Simulation summary

B3LYP-D4/C-PCM run on aqueous cleavage of the Si-H bond of Si-H at a corner of a ten-atom cage cut from silicon and capped with H, as on a (111) face (a cluster model of silicon) by F⁻, with 3 extra explicit water molecules and 1 M etchant, via an associative route (remark: this method missed its lab check) finished: Gibbs free energy rise ΔG (25 °C, between the two barrier-defining points of ωB97M-V) = 157.0 kJ/mol
ωB97M-V/C-PCM//B3LYP-D4 run on the aqueous cleavage of the Si-Sb bond of SiH2(OH)-SbH2 (a cluster model of antimony-doped silicon) by OH⁻, 3 further explicit waters, etchant at 1 mol/L, associative path (remark: this method missed its lab check) finished: Δ‡G at 25 °C (greatest increase from the reactants or any preceding local minimum) = 51.3 kJ/mol, log₁₀(k_TST/s⁻¹) per bond (25 °C, [etchant] = 1 M) = 3.8
r²SCAN-D4//ωB97X-D3(BJ) run on gas-phase ion-pair formation e⁻ + PdH(acac) → Pd(acac)⁺ + H⁻ + e⁻, acac: acetylacetonato (remark: not checked against measurements) finished: thermodynamic energy threshold E_thr at 0 K = 8.94 eV
optB88-vdW//rev-vdW-DF2 run on adsorbed CO on β-phase Mo2N(001) with a mixed Mo–N termination (remark: the same calculation in rev-vdW-DF2 missed its lab check) finished: ΔE_ads (negative for stable adsorption) = -1.93 eV, formation energy E_f with respect to gaseous CH4, H2O and H2 = 0.70 eV
PBE0-D3(BJ)//ωB97X-D3(BJ) run on oxidative-addition intermediate in the homogeneous gas reaction between CuI and H2 that produces CuH2I, singlet state, after bond formation but before bond cleavage (remark: not checked against measurements) finished: H_rel (298 K, separated reactants as zero) = -58.3 kJ/mol
r²SCAN+rVV10 run on initially bare Mo(110), after adsorbing 10.7 Br per nm², 0.84 nm² cell finished: q_Mo from Bader analysis before modification, averaged over surface Mo that will bond to 2 added Br = -0.07 e, avg. Bader partial charge, surface Mo carrying 2 added Br, after modification = 0.30 e, dbb(Mo–Mo), mean over intact back bonds, before modification, surface Mo bonded to 2 added Br = 2.695 angstrom, ⟨d(Mo–Mo)⟩ of the intact back bonds after modification for surface Mo bonded to 2 of the added Br atoms = 2.711 angstrom
DFT-PBEsol run on rutile SnO2, Na(i), at the energy minimum of the migration path (remark: not checked against measurements) finished: lowest principal elastic dipole moment at charge +1 and EF = Ev (positive sign: defect expands the lattice) = 4.0 eV, intermediate principal double-force moment of the defect (elastic dipole, positive = expansive), charge +1, Fermi level at the top of the valence band = 8.1 eV, largest principal value of the elastic dipole tensor in charge state +1 with the Fermi level at the VBM (positive for lattice expansion) = 13.8 eV
ωB97M-V//r²SCAN+rVV10 run on amorphous Al2O3 surface with OH groups at a density of 7.2 nm⁻², following the adsorption step Ru(PhEt)(Et-chd) + O-H* → O-Ru(PhEt)(Et-chd·H)*, reaction Ru(PhEt)(Et-chd·H)* + H2 → RuH(PhEt)* + Et-chd·H2, simulation cell cross-section 1.11 nm² (remark: not checked against measurements; a higher saddle may lie on the way; a lower path may exist; its electronic state is in doubt; one patch of a glass that a learned potential made; the slab has a lower form) finished: energy barrier with respect to the adsorbed state = 1.65 eV, transition-state energy relative to the separated reactants = 1.52 eV
HSE06 on r²SCAN+rVV10 geometries run on wurtzite ZnO with Mg on 66.7% of the cation sites, (0001) film at +1% biaxial strain, one quasi-random Mg32Zn16O48 cell, uniform polarization reversal through the layered hexagonal structure finished: calculated energy band gap (at the transition state) = 4.2 eV
r²SCAN+rVV10 run on a free-standing (100) film of 6 cation layers cut from non-polar orthorhombic (Pbcn) Hf0.5Zr0.5O2, indexed on a 4.9 × 5.7 × 5.2 Å cell, Hf and Zr in alternate planes, bare (remark: not checked against measurements) finished: σ_surf along the 5.21 Å cell vector (tension-positive convention) = -3.61 N/m, in-plane surface stress normal to the 5.21 Å lattice vector (positive = tensile) = -0.55 N/m, magnitude of the shear component of the surface stress along the 5.21 Å axis = 0.21 N/m
B2GP-PLYP-D3(BJ)//ωB97X-D3(BJ) run on gas-phase dissociative ionization e⁻ + Pd(allyl)H → Pd(allyl) + H⁺ + 2 e⁻ (remark: not checked against measurements) finished: thermodynamic energy threshold E_thr at 0 K = 16.32 eV
r²SCAN+rVV10 run on bare copper(111), trimethoxy(phenyl)silane adsorbed, simulation cell cross-section 1.48 nm² finished: dipole moment change per cell upon adsorption (positive end outward = positive) = 1.21 e Å, Φ(with adsorbate) − Φ(without adsorbate) = -1.48 eV, zero-point correction to the adsorption energy, ΔE_ZPE = -0.05 eV, adsorption entropy from harmonic vibrational frequencies at 250 °C and 1 bar = -217 J/(mol K)
DFT-r2SCAN run on TiAl3 (No. 139), F(i), energetically preferred site, F with 2 Al and 1 Ti neighbors, HF as the F source, H2 released (remark: not checked against measurements) finished: energy of solution ΔE_sol (ZPE not included) = 1.39 eV, zero-point-corrected energy of solution ΔE_sol = 1.33 eV
DFT-r2SCAN run on amorphous In-Ga-Zn oxide (In:Ga:Zn = 4:1:1), Ga atom (neighbours O at 1.78, 1.84, 1.85 and 1.87 Å; nearest metal Zn at 2.70 Å; 2.51 Å from the defect) at interstitial H (charge 0; as H on metal; nearest metals Zn at 1.8 Å, Zn at 2.3 Å, Zn at 2.3 Å, Ga at 2.3 Å and Ga at 2.5 Å) (remark: a learned potential made the glass; the structure isn't a minimum in HSE06; this form is never the stable one in HSE06) finished: Ns↑ − Ns↓ in the atom's PAW sphere = -0.002 electrons, spin-up minus spin-down p occupancy of the atom's PAW sphere = -0.004 electrons, d-orbital spin population in the atom's PAW sphere = -0.001 electrons
PW6B95-D3(BJ)//ωB97X-D3(BJ) run on gas-phase reaction Al(CH3)3 + B(OH)(OSiH3)2 → Al(OB(OSiH3)2)(CH3)2 + CH4, second reactant: a molecular model of boron's hydroxyl; surface modeled: silica (remark: not checked against measurements; the new group bends back onto the metal, which a surface may not allow) finished: molar reaction enthalpy ΔrH at T = 298 K = -166.7 kJ/mol
one-shot HSE06 on r²SCAN+rVV10 orbitals and geometries run on isolated AlN(0001) slab of 4 cation planes built from the P6_3mc wurtzite phase, 3 each of F⁻ and H⁺ adsorbed on the positive and negative surfaces, respectively, per 2×2 cell of 33 Å² (remark: not checked against measurements; sensitive to the arrangement of H; the k-mesh can miss a band edge) finished: E_vac − E_CBM(bulk) at the positive polar face = 4.34 eV, EA (bulk band edge, negative polar face) = -0.53 eV